Computed values

amorphous Si$_{3}$N$_{4}$ surface with 4.3 NH$_{2}$ nm⁻² and 4.3 NH nm⁻², tris(tert-butoxy)(hydroxy)silane adsorbed, simulation cell cross-section 1.16 nm² by rev-vdW-DF2//r²SCAN+rVV10 (remark: not checked against measurements; crowded by its periodic images; one patch of a glass that a learned potential made; the slab has a lower form) => adsorption energy for molecular (undissociated) adsorption, negative if favourable -1.31 eV
SiOCH model surface of methylated a-SiO$_{2}$ (2.8 Si-CH$_{3}$/nm², 1.4 OH/nm²), AlCl3 adsorbed, simulation cell cross-section 1.45 nm² by r²SCAN+rVV10 (remark: not checked against measurements; one patch of a glass that a learned potential made; the slab may have a lower form) => adsorption energy for molecular (undissociated) adsorption, negative if favourable -1.45 eV
bare TiN(100) surface, MoO2Cl2 adsorbed on a full inhibitor layer of bis(dimethylamino)dimethylsilane (bound by SiMe2(NMe2)2 → SiC4H12N* + C2H6N*; 1.1 per nm²), simulation cell cross-section 1.78 nm² by r²SCAN+rVV10 (remark: not checked against measurements) => adsorption energy for molecular (undissociated) adsorption, negative if favourable -4.08 eV
clean Ru(0001), MoCl5 adsorbed on a full inhibitor layer of bis(dimethylamino)dimethylsilane (bound by SiMe2(NMe2)2 → SiC6H17N2* + ½ H2; 1.9 per nm²), simulation cell cross-section 1.57 nm² by r²SCAN+rVV10 (remark: not checked against measurements; the adsorbed precursor is ionized, so this holds only at about one per cell) => adsorption energy for molecular (undissociated) adsorption, negative if favourable -2.35 eV
bare W(110), tetrakis(dimethylamido)hafnium adsorbed on a full inhibitor layer of hexamethyldisilazane (bound by SiMe3(NHSiMe3) → Si2C6H18N* + ½ H2; 2.0 per nm²), 1.48 nm² cell by optB88-vdW//r²SCAN+rVV10 (remark: not checked against measurements) => adsorption energy for molecular (undissociated) adsorption, negative if favourable -0.79 eV
amorphous Al$_{2}$O$_{3}$ film surface with an areal OH density of 7.2/nm², butanoic acid adsorbed, simulation cell cross-section 1.11 nm² by HSE06-D3(BJ)//r²SCAN+rVV10 (remark: not checked against measurements; one patch of a glass that a learned potential made; the slab has a lower form) => adsorption energy for molecular (undissociated) adsorption, negative if favourable -1.50 eV